DFT results

isolated Ir adatom at an Ti-alloyed B-type step edge on Ir(111) (Ti in alternate edge sites) / DFT (PBEsol) (remark: the same calculation in r2SCAN+rVV10 missed its lab check on barriers; the adatom is metastable, as it's lower once it enters or rearranges the surface; the added element's arrangement is assumed) / Ed on the upper terrace (hop mechanism): 0.418 eV / ledge diffusion barrier, hopping at the foot of the step: 0.855 eV / interlayer hopping barrier Ea, upper step edge → lower terrace: 0.683 eV / additional step-edge barrier for hopping down, taken as descent saddle energy minus terrace saddle energy: -0.245 eV / exchange barrier for interlayer transport down the step, measured from the upper-edge site: 0.071 eV / Ehrlich–Schwoebel barrier for exchange (step-descent saddle energy minus terrace saddle energy): -0.857 eV
one Ag adatom at the triangular-microfaceted B step of the Cu(111) surface / RPBE (remark: the same calculation in r2SCAN+rVV10 missed its lab check on barriers) / Ed on the upper terrace (hop mechanism): 0.038 eV / ledge diffusion barrier, hopping at the foot of the step: 0.245 eV / interlayer hopping barrier Ea, upper step edge → lower terrace: 0.304 eV / additional step-edge barrier for hopping down, taken as descent saddle energy minus terrace saddle energy: 0.248 eV / exchange barrier for interlayer transport down the step, measured from the upper-edge site: 0.354 eV / Ehrlich–Schwoebel barrier for exchange (step-descent saddle energy minus terrace saddle energy): 0.299 eV
Rh/Rh(100), single adatom at a close-packed step / r2SCAN+rVV10 (remark: this method missed its lab check on barriers; the program warned about an electronic state; the slab's magnetism may be an artefact) / Ed on the upper terrace (hop mechanism): 0.971 eV / ledge diffusion barrier, hopping at the foot of the step: 0.764 eV / interlayer hopping barrier Ea, upper step edge → lower terrace: 1.359 eV / additional step-edge barrier for hopping down, taken as descent saddle energy minus terrace saddle energy: 0.501 eV / exchange barrier for interlayer transport down the step, measured from the upper-edge site: 1.030 eV / Ehrlich–Schwoebel barrier for exchange (step-descent saddle energy minus terrace saddle energy): 0.172 eV
a single Mo adatom at a close-packed step, with Ge in every second site of its edge, of Mo(110) / r2SCAN+rVV10 (remark: this method missed its lab check on barriers; the adatom is metastable, as it's lower once it enters or rearranges the surface; the slab's magnetism may be an artefact; the added element's arrangement is assumed) / Ed on the upper terrace (hop mechanism): 0.616 eV / ledge diffusion barrier, hopping at the foot of the step: 0.706 eV / interlayer hopping barrier Ea, upper step edge → lower terrace: 1.664 eV / additional step-edge barrier for hopping down, taken as descent saddle energy minus terrace saddle energy: 1.950 eV / Ehrlich–Schwoebel barrier for exchange (step-descent saddle energy minus terrace saddle energy): 0.797 eV